Computed values

Zn₂PI (#156)
functional: GGA-PBEsol
orientationally averaged effective hole mass (harmonic average): 0.245 m_e
G_VRH: 14.90 GPa
Hill-averaged Young's modulus: 38.83 GPa
elastic constant C11: 97.98 GPa
elastic constant C12: 39.56 GPa

hafnium dioxide, (001) thin film, thickness: approx. 8 Å
functional: RPBE
calculated band gap E_g: 3.16 eV

CaSn₃Se₃S (#221)
functional: r²SCAN
G_VRH: 30.29 GPa
Hill-averaged Young's modulus: 76.61 GPa
elastic constant C11: 131.5 GPa
elastic constant C12: 15.63 GPa
elastic constant C44: 19.01 GPa
maximum phonon frequency at Γ (simulation cell): 185.3 cm^-1

tetragonal strontium titanium oxide (#140)
functional: GGA-PBEsol
remark: doubtful
orientationally averaged effective hole mass (harmonic average): 1.522 m_e

ordered W₀.₅Mo₀.₅ (#47), (001) facet, film thickness 4.4 Å
functional: EAM (force field)
surface formation energy: 2.38 J/m²

In₂GaN₃ (#8)
functional: r2SCAN+D3(BJ)-ATM
θ_D^el: 443.8 K

CrSiTe3 (R-3), I substituting for Te, 1 in 18
functional: LDA
remark: doubtful: it includes the strain energy of another functional's geometry
substitutional energy: 0.02 eV

In5As2Sb3 (R3m)
functional: HSE06
calculated band gap E_g: 0.00 eV
experiment: InAs0.4Sb0.6 (alloy, F-43m): optical gap 0.1 eV (298 K, approximate composition of gap minimum; may be raised by Moss-Burstein shift, optical absorption)

AlGa3Sb4 (P-43m)
functional: r²SCAN
calculated widest band gap in the vicinity of the Fermi level: 0.664 eV
calculated E_gap (HOMO-LUMO): 0.664 eV

ilmenite-type lithium metaarsenate, (11-20) facet, film thickness 9.6 Å
functional: LDA
ionization potential: 7.73 eV

Sr2Pb2Bi3Cl3 (Cm)
functional: PET-MAD-S 1.6 (machine-learned potential)
θ_D^el: 117.3 K

rock-salt silver monochloride (#225), (001) facet, film thickness 21.8 Å
functional: r²SCAN
conduction band minimum below the vacuum level: 4.01 eV
experiment: AgCl (Fm-3m): electron affinity 3 eV